DFT results

| Crystal | Space group | Theory | Result |
|---|---|---|---|
| Cu2Co(AsO4)2 | P-1 | r2SCAN+U | dE_g/dP -39.4 meV/GPa; calculated band-gap deformation potential dE_g/d ln V 2.04 eV; calculated change in the smallest direct energy gap per unit volumetric strain 1.68 eV; logarithmic volume derivative of the magnetic moment 0.07; bulk modulus B 51.9 GPa |
| Na3Ca3AlAs4 | P63mc | r2SCAN+rVV10 | dE_g/dP -16.6 meV/GPa; calculated band-gap deformation potential dE_g/d ln V 0.69 eV; calculated change in the smallest direct energy gap per unit volumetric strain 0.69 eV; bulk modulus B 41.7 GPa |
| C18H20MnN4O6S2 | P-1 | r2SCAN+rVV10 | dE_g/dP 2.0 meV/GPa; calculated band-gap deformation potential dE_g/d ln V -0.03 eV; calculated change in the smallest direct energy gap per unit volumetric strain -0.24 eV; logarithmic volume derivative of the magnetic moment -0.03; bulk modulus B 16.0 GPa |
| Ba2La2CoTe2O12 | R-3 | r2SCAN+U | dE_g/dP 10.0 meV/GPa; calculated band-gap deformation potential dE_g/d ln V -1.06 eV; calculated change in the smallest direct energy gap per unit volumetric strain -1.23 eV; logarithmic volume derivative of the magnetic moment 0.02; bulk modulus B 106 GPa |
| Sr2Bi2O5 | P21/m | DFT (r2SCAN) | dE_g/dP -16.0 meV/GPa; calculated band-gap deformation potential dE_g/d ln V 0.75 eV; calculated change in the smallest direct energy gap per unit volumetric strain 0.53 eV; bulk modulus B 46.5 GPa |
| FeC2O4·2H2O | C2/c | r2SCAN+U+rVV10 | dE_g/dP -81.4 meV/GPa; calculated band-gap deformation potential dE_g/d ln V 1.69 eV; calculated change in the smallest direct energy gap per unit volumetric strain 1.64 eV; logarithmic volume derivative of the magnetic moment 0.01; bulk modulus B 20.8 GPa |
| AuCrS4 | P2/m | DFT (r2SCAN) | dE_g/dP -34.0 meV/GPa; calculated band-gap deformation potential dE_g/d ln V 1.68 eV; calculated change in the smallest direct energy gap per unit volumetric strain 0.78 eV; logarithmic volume derivative of the magnetic moment 0.25; bulk modulus B 49.4 GPa |
| GeNb2O6 | Cc | DFT (r2SCAN) | dE_g/dP -3.9 meV/GPa; calculated band-gap deformation potential dE_g/d ln V 0.42 eV; calculated change in the smallest direct energy gap per unit volumetric strain 0.18 eV; bulk modulus B 109 GPa |
| C12H10N2O | Pc | r2SCAN+rVV10 | dE_g/dP -115 meV/GPa; calculated band-gap deformation potential dE_g/d ln V 1.41 eV; calculated change in the smallest direct energy gap per unit volumetric strain 1.41 eV; bulk modulus B 12.3 GPa |
| MnTiO4 | P21/c | r2SCAN+U | dE_g/dP 16.7 meV/GPa; calculated band-gap deformation potential dE_g/d ln V -3.90 eV; calculated change in the smallest direct energy gap per unit volumetric strain -3.90 eV; logarithmic volume derivative of the magnetic moment 0.57; bulk modulus B 233 GPa |
| Li8NbO6 | P-1 | DFT (r2SCAN) | dE_g/dP -12.5 meV/GPa; calculated band-gap deformation potential dE_g/d ln V 1.30 eV; calculated change in the smallest direct energy gap per unit volumetric strain 0.88 eV; logarithmic volume derivative of the magnetic moment 0.22; bulk modulus B 105 GPa |
| ordered Mg0.5Cd0.5S | P3m1 | DFT (r2SCAN) | dE_g/dP 50.8 meV/GPa; calculated band-gap deformation potential dE_g/d ln V -3.04 eV; calculated change in the smallest direct energy gap per unit volumetric strain -3.04 eV; bulk modulus B 59.8 GPa |